Simulation summary

1. underdense amorphous InGaZnO4 of density 4.75 g/cm³, O atom (bonded to 1 In and 2 Ga; 2.95 Å from the defect) at an O vacancy holding one H (charge -1; as H on metal; the missing O was bonded to 2 In and 1 Ga; nearest metals Ga at 1.7 Å, In at 2.6 Å, Ga at 3.2 Å, Zn at 3.3 Å and In at 3.5 Å): DFT (r2SCAN) (remark: such values missed their lab check; a learned potential made the glass; it may ionize in a larger cell; metals trap two of the electrons, and in HSE06 such forms are almost never as stable as charge +1) ¹⁷O C_Q 5.50 MHz, quadrupolar asymmetry parameter η_Q 0.36